* KLa2NbO6 [No. 12], (010)-plane biaxial strain: +3%, cell clamped out of plane: HSE06 mean distance to the nearest neighbour 2.141 Å, shortest distance from La to its first shell of neighbours 2.343 Å, longest distance from La to its first shell of neighbours 2.831 Å
* Ru2PtPd [P4/mmm], on the lattice of Fe2PtPd: r2SCAN mean distance to the nearest neighbour 2.676 Å, mean distance from the Ru site to its 12 nearest neighbours 2.693 Å
* In5GaAs3Bi3 [P3m1], on the lattice of In5GaAs3Sb3: r2SCAN mean distance to the nearest neighbour 2.669 Å, mean distance from the Bi site to its 4 nearest neighbours 2.817 Å
* In2Ga2NSb3 [P3m1], on the lattice of In2Al2NSb3: r2SCAN mean distance to the nearest neighbour 2.486 Å, mean distance from the Ga site to its 4 nearest neighbours 2.627 Å
* Ta2ZrWC3 [R3m], on the lattice of Ta2NbWC3: r2SCAN mean distance to the nearest neighbour 2.163 Å, mean distance from the Zr site to its 6 nearest neighbours 2.282 Å
* BaAuInGe2 [No. 119], at the lattice parameters of BaAuAgGe2: r2SCAN mean distance to the nearest neighbour 2.779 Å, mean distance from the In site to its 4 nearest neighbours 2.717 Å
* CaLaAg2As2 [P-3m1], on the lattice of CaLaPd2As2: r2SCAN mean distance to the nearest neighbour 2.724 Å, mean distance from the Ag site to its 3 nearest neighbours 2.491 Å
* WTiSi3C5 [No. 156]: r2SCAN (remark: doubtful: the cell's symmetry or starting geometry may have kept it from a lower structure) mean distance to the nearest neighbour 1.922 Å, shortest distance from Ti to its first shell of neighbours 1.980 Å, longest distance from Ti to its first shell of neighbours 2.126 Å
* MgSnAs2 [No. 33], at the lattice parameters of MgGeAs2: HSE06 mean distance to the nearest neighbour 2.516 Å, mean distance from the Sn site to its 4 nearest neighbours 2.536 Å
* NaKInGaF6 [F-43m], +4.5% shear strain between [001] and [110]: HSE06 mean distance to the nearest neighbour 2.135 Å, shortest distance from Ga to its first shell of neighbours 1.900 Å, longest distance from Ga to its first shell of neighbours 1.907 Å
* Y4AsBiSb2 [Cmmm], -3.6% biaxial strain in the (001) plane, other dimensions held: r2SCAN mean distance to the nearest neighbour 2.930 Å, shortest distance from Bi to its first shell of neighbours 3.056 Å, longest distance from Bi to its first shell of neighbours 3.101 Å
* Rb3WO3F3 [R3], +3% shear strain between [1-100] and [11-20]: r2SCAN mean distance to the nearest neighbour 2.172 Å, shortest distance from F to its first shell of neighbours 2.084 Å, longest distance from F to its first shell of neighbours 2.096 Å
* PbSnSeTe [No. 38], (010)-plane biaxial strain: +2%, cell clamped out of plane: r2SCAN+rVV10 mean distance to the nearest neighbour 2.868 Å, shortest distance from Se to its first shell of neighbours 2.685 Å, longest distance from Se to its first shell of neighbours 2.685 Å
* diniobium pentoxide [No. 12], +1.6% axial strain along [100] at fixed cross-section: r2SCAN mean distance to the nearest neighbour 1.855 Å, shortest distance from O to its first shell of neighbours 1.814 Å, longest distance from O to its first shell of neighbours 1.915 Å
* Cs3Rb2CuSb2 [R-3m], +4.5% shear strain between [0001] and [11-20]: r2SCAN mean distance to the nearest neighbour 3.287 Å, shortest distance from Cs to its first shell of neighbours 3.694 Å, longest distance from Cs to its first shell of neighbours 4.648 Å
* Na2LiSbSe4 [No. 82], at the lattice parameters of Na2LiPSe4: r2SCAN mean distance to the nearest neighbour 2.613 Å, mean distance from the Sb site to its 4 nearest neighbours 2.473 Å